First-principles data

hybrid DFT (HSE06) run on fluorite-type platinum dialuminide [No. 225] finished: near-Fermi-level density of states (DOS, window half-width ≈ 0.4 eV) = 0.329 states/eV per atom
DFT (LDA) run on Pd2Pt2CoNi [No. 99], 1 + 1 superlattice finished: near-Fermi-level density of states (DOS, window half-width ≈ 0.4 eV) = 1.350 states/eV per atom, electron spin polarization in an energy window around EF = -38.04 %, maximum local spin moment = 1.948 μ_B